## Ti3Pt2PdZn2Al (Amm2)
HSE06 results
N(E) within ~0.2 eV of E_F: 0.443 states/eV per atom

## RbLiTeCl6 (P312)
HISS results
remark: without LO-TO splitting
highest optical phonon frequency at Γ: 305 1/cm

## FrFeF6 (R-3)
SCAN+rVV10 results
net magnetic moment μ: 0.38 μ_B/atom

## Ca2H2O2ClBr (P3m1)
r2SCAN results
remark: without LO-TO splitting
highest optical phonon frequency at Γ: 3752 1/cm

## Sr5CaAg4Zn2 (C2/m), at 4 GPa
r2SCAN results
mean atomic volume: 25.9 A^3/atom

## W2Mo (Cmmm)
PBEsol results
frequency of the lowest Γ-point optical mode (negative values denote imaginary frequencies): 123.2 1/cm

## YAgO2 (P6_3/mmc), under 8 GPa
r2SCAN results
computed bandgap: 3.01 eV

## Ti3Ir2PdAl3 (P-62m)
r2SCAN results
formation enthalpy: -0.89 eV/atom

## RhNiCuSn (F-43m)
r2SCAN results
mean atomic volume: 13.9 A^3/atom

## Ag4Al4S5O3 (P1)
HSE06 results
maximum zone-centre vibrational frequency of the computational cell: 868.0 1/cm
mixing enthalpy with respect to Pna21 AgAlO2 and Pna21 AgAlS2: 19.22 meV per atom

## Sr2ZnO3 (Immm)
LDA results
compression modulus: 116 GPa

## Hf2TaVS4Se4 (C2/m)
MS0 results
net magnetic moment μ: 0.17 μ_B/atom

## HgZn7S6Se2 (P3m1)
PET-OMAD-S (machine-learned potential) results
mean atomic volume: 20.7 A^3/atom

## RbKF2 (Fm-3m)
revPBE0 results
mean atomic volume: 19.5 A^3/atom

## ScZr4Mg (Cmmm)
HSE06 results
frequency of the lowest Γ-point optical mode (negative values denote imaginary frequencies): 104.5 1/cm

## Hf2SnSe6 (R-3)
rVV10 results
mean atomic volume: 26.5 A^3/atom

## Ag2Al5 (C2/m)
r2SCAN+rVV10 results
mean atomic volume: 16.4 A^3/atom

## Mg2Cd3S5 (Cm)
SCAN+rVV10 results
computed bandgap: 2.30 eV

## Mg3ZnO4 (P4/nmm), under biaxial strain of -1.5% in the (001) plane
rigid-ion Morse (force field) results
mean atomic volume: 9.2 A^3/atom

## GeSn4S5 (R-3m)
PBEsol results
frequency of the lowest Γ-point optical mode (negative values denote imaginary frequencies): -50.23 1/cm

## RbCuS (I4/mmm), started as I4/mmm
PBEsol results
mean atomic volume: 31.9 A^3/atom

## MgHf3O4 (Pm-3m), with the lattice vectors of MgHf3N4
PBEsol results
remark: without LO-TO splitting
highest optical phonon frequency at Γ: 407 1/cm

## MgAuZn (Imma)
PBEsol results
formation enthalpy: -0.38 eV/atom

## Ru2Si (Fm-3m)
MS1 results
N(E) within ~0.2 eV of E_F: 1.096 states/eV per atom
⟨v_F⟩: 5.063 10⁵ m/s